{"compound": "α-cristobalite SiO₂ (101) with silanol number αOH = 4.9 nm⁻² (single silanols)", "system": "C atom (in C5H5MgO3; bonded to H and 2 C; C-C 1.34 to 1.49 Å) of the adsorbed product of the step O-Mg(C5H5)* + O3 → O-Mg(C5H5O3)* (earlier: MgCp2 binds at O-H and loses Cp as CpH), coverage = 0.61/nm2", "method": "HSE06 ΔSCF on r²SCAN+rVV10 geometries", "remark": "its lab check passed, but had no case like this; the product may have lower forms", "C 1s core-level binding energy (CLBE, from the surface's pre-adsorption vacuum level, aligned to one measured peak) [eV]": 288.65}
{"compound": "amorphous GaZnO_x (Ga/Zn = 5/1)", "system": "Ga atom (bonded to 4 O and 1 H; to 4 O without the defect; 1.79 Å from the defect) at an O vacancy holding one H (charge -1; as H on metal; the missing O was bonded to 2 Ga and 1 Zn; nearest metals Ga at 1.6 Å, Ga at 1.6 Å, Zn at 2.3 Å, Ga at 2.9 Å and Ga at 3.1 Å)", "method": "HSE06 on r²SCAN geometries", "remark": "such values missed their lab check; a learned potential made the glass; metals trap two of the electrons", "nuclear quadrupole coupling constant C_Q of ⁷¹Ga [MHz]": -18.2}
{"compound": "β-Si₃N₄(0001) with 6.0 NH₂ and 6.0 NH per nm², after adding 2.7 HCl per nm²", "system": "one impact of a neutral 25 eV Ar atom, incident along the normal, on a line that passes 1.67 Å from Cl 1.9 Å above the top and 1.51 Å from H 0.5 Å above the top, slab at 0 K, depths below the host's highest atom, negative above it", "method": "r²SCAN molecular dynamics", "remark": "one trajectory, not a mean", "projectile depth in the 201.1 fs snapshot [angstrom]": -2.65}
{"compound": "H interstitial in an amorphous In-Y mixed oxide (In:Y = 5:1 by moles of metal)", "system": "mean across sites", "method": "r2SCAN", "remark": "a learned potential made the glass; not checked against measurements; some of its traps are shallow in r2SCAN, and may ionise in a larger cell", "energy of a hydroxyl with two nearby trapped electrons relative to the hydride in charge state -1 [eV]": -0.37}
{"compound": "wurtzite OZn", "system": "(S_O–Li_Zn) defect complex, charge 0, spin 1/2, about Cs symmetry, nucleus: O with 4 Zn at 1.95 to 1.99 Å, 3.34 Å from the atom with the most spin, mean of 2 alike", "method": "HSE06", "remark": "this charge is never the stable one", "¹⁷O isotropic hyperfine coupling constant [MHz]": -6.11, "anisotropic ¹⁷O hyperfine coupling constant b (A∥ = a + 2b) [MHz]": -6.54, "electric quadrupole interaction constant eQV_zz/h of O-17 [MHz]": -0.68, "quadrupole asymmetry parameter": 0.35, "spin-up minus spin-down electron count in the atom's Voronoi cell [electrons]": 0.037, "net s-electron spin within the atom's projector augmented-wave sphere [electrons]": 0.001}
{"compound": "SiCl₂SiCl₃* → SiCl₃* + SiCl₂* on the Si-terminated HfSi(210) surface (b < c < a)", "method": "r²SCAN+rVV10//rev-vdW-DF2", "remark": "not checked against measurements", "surface reaction energy ΔE, each adsorbate in its own cell [eV]": -0.65}
{"compound": "HI on Al/Sc-terminated Al₃Sc(111) in the presence of preadsorbed iodine (6.0 × 10¹⁴ atoms/cm²)", "system": "supercell area of 1.16 nm²", "method": "rev-vdW-DF2", "Bader charge on the adsorbate (net) [e]": -0.05, "change in work function due to adsorption [eV]": 0.22, "highest harmonic wavenumber of the adsorbate [cm^-1]": 1962}
{"compound": "monoclinic ZrO2", "space_group": "P21/c", "system": "Ti on Zr's site next to a vacancy of O, charge -1, spin 1/2, on the O site with 3 Zr at a mean 2.09 Å, about C1 symmetry", "method": "HSE06", "combined contribution of all oxygen atoms to the net spin magnetisation [electrons]": 0.06, "combined contribution of all titanium atoms to the net spin magnetisation [electrons]": 1.09, "combined contribution of all zirconium atoms to the net spin magnetisation [electrons]": -0.15}
{"compound": "amorphous InGaO_x (In/Ga = 1/5)", "system": "Ga atom (bonded to 4 O at 1.81 to 1.88 Å), quenched structure 7, no defects", "method": "LAK on r²SCAN geometries", "remark": "such values missed their lab check; a learned potential made the glass; the sign means little, as η is near 1", "nuclear quadrupole coupling constant C_Q of ⁷¹Ga [MHz]": -16.9}
{"compound": "S vacancy near the interface between amorphous HfO₂ and monolayer MoS₂, HfO₂ on top", "system": "1.5 Å into the monolayer MoS2 from interface 2, total charge 0, reaction: the S vacancy + H2 → 2 H on its cations", "method": "r²SCAN+rVV10 + transition-state theory with a kT/h prefactor", "remark": "one path at one site in one model; a lower spin state wasn't relaxed; not checked against measurements", "lg(kf/s⁻¹), ZPE-corrected, at 125 °C": 4.6, "lg(kf/s⁻¹), ZPE-corrected, at 400 °C": 8.3, "log10 k_−1 (k_−1 in s⁻¹, reverse step, ZPE-corrected) at 125 °C": 1.3, "log10 k_−1 (k_−1 in s⁻¹, reverse step, ZPE-corrected) at 400 °C": 6.3}
{"compound": "amorphous In-Ga-Zn-O (In:Ga:Zn = 3:2:1)", "system": "In atom (bonded to 6 O; 2.65 Å from the defect) at interstitial H (charge +1; as a hydroxyl; nearest metals Ga at 2.4 Å, Ga at 2.6 Å, Ga at 2.6 Å, In at 2.6 Å and In at 2.9 Å)", "method": "r2SCAN", "remark": "not checked against measurements; a learned potential made the glass; without the cell's charged background, about 0.2 eV higher per unit of positive charge; with the core hole its sign may differ", "In 1s BE shift (initial state only) vs. mean In BE of the defect-free film [eV]": 0.55, "initial-state In 1s core-level binding energy shift relative to the same atom in the defect-free structure [eV]": 0.23}
{"compound": "ZnInGaO4", "space_group": "R3m", "system": "La on Zn's site, ordered model, charge +1, no free-carrier scattering, 1e20 defects/cm³, 300 K, relaxation-time approximation", "method": "r²SCAN + T-matrix and Boltzmann transport", "remark": "this method missed its lab check on dopants that give free carriers; the defect's scattering is probably a little low; the real, disordered material conducts heat much less well", "frequency at which the cumulative κL reaches 50% of its total [THz]": 2.1, "Λph at 50% cumulative κph [nm]": 52}